Computed values

When YZrB4 in #191 ((1+1) SL) is calculated with rev-vdW-DF2, the ΔEf is -0.85 eV/atom. When AuGeTe4 in #12 is calculated with PBEsol, the ΔEf is -0.06 eV/atom. We ran HSE06 on InVO4-III and found that its ΔEf is -2.13 eV/atom. When Ag2HgSiTe4 in #121 is calculated with r2SCAN, the ΔEf is -0.14 eV/atom. We ran PBEsol on Tl2PdF3Br in Amm2 and found that its ΔEf is -1.30 eV/atom. When In5GaAs2Sb4 in #5 is calculated with HSE06, the ΔEf is -0.25 eV/atom. When ordered Ge0.2Sn0.8S in #166 is calculated with MACE-MPA-0 (machine-learned potential), the ΔEf is -0.35 eV/atom. We ran rMS-RPBEl on ordered Mg0.4Cd0.2Hg0.2Zn0.2S in #8 (remark: doubtful: it includes the strain energy of another functional's geometry) and found that its ΔEf is -0.81 eV/atom. When Cd2HgSe2Te in #8 is calculated with PBEsol, the ΔEf is -0.39 eV/atom. We ran r2SCAN+SOC on Ta3Nb2 in I4/mmm (remark: doubtful: it includes the strain energy of another functional's geometry) and found that its ΔEf is 0.00 eV/atom. We ran SCAN on Sr2ZnGa3 in #25 (remark: doubtful: it includes the strain energy of another functional's geometry) and found that its ΔEf is -0.51 eV/atom. We ran PBEsol on MgPbSn2S3Se in #6 and found that its ΔEf is -0.66 eV/atom. When Ca2PtPd in P4/mmm is calculated with SCAN, the ΔEf is -0.84 eV/atom. When Ni2Al in P-62m is calculated with HSE06 (remark: doubtful: it includes the strain energy of another functional's geometry), the ΔEf is -0.40 eV/atom. When ordered In0.5Ga0.5Se0.5S0.25Te0.25 in #8 is calculated with SevenNet-0+D3(BJ) (machine-learned potential), the ΔEf is -0.49 eV/atom. We ran MACE-MPA-0 (machine-learned potential) on AlAsO4 in #141 and found that its ΔEf is -1.88 eV/atom. In the lab, AlAsO4 (P3121) shows a formation enthalpy of -1431.1 kJ/mol (298.15 K). We ran r2SCAN on BaSn2Te3 in P-3m1 and found that its ΔEf is -0.82 eV/atom. When WCu5Al4 in #123 is calculated with SevenNet-l3i5 (machine-learned potential) (remark: doubtful: it relaxed to a cell whose proportions differ from the given one's by over 8%), the ΔEf is -0.06 eV/atom. When NbCu5 in F-43m is calculated with r2SCAN, the ΔEf is 0.10 eV/atom. We ran GAM on CsZnAs in #194 and found that its ΔEf is -0.24 eV/atom. When Ca4Al3CoO10 in #5 is calculated with HSE06 (remark: doubtful: it includes the strain energy of another functional's geometry), the ΔEf is -2.86 eV/atom. We ran optB86b-vdW on ZrNbWN3 in P-3m1 and found that its ΔEf is -1.09 eV/atom. When LaInF4 in #15 is calculated with PBEsol, the ΔEf is -3.19 eV/atom. We ran BEEF-vdW on Ca4Ga2Al in #166 and found that its ΔEf is -0.28 eV/atom.